Ag2Au5Zn2In (space group P4/mbm)
functional: r2SCAN
R(450 nm): 74 %
R(550 nm): 81 %
R(633 nm): 80 %
R(650 nm): 81 %

orthorhombic ZrPd5Au2 (space group Pbam)
functional: r2SCAN
R(450 nm): 56 %
R(550 nm): 56 %
R(633 nm): 60 %
R(650 nm): 61 %

tetragonal Fe2Rh4GaAl (space group P4/mmm)
functional: r2SCAN
R(450 nm): 57 %
R(550 nm): 56 %
R(633 nm): 52 %
R(650 nm): 52 %

NiRhIn2 (space group P4/mmm)
functional: r2SCAN
R(450 nm): 38 %
R(550 nm): 44 %
R(633 nm): 47 %
R(650 nm): 48 %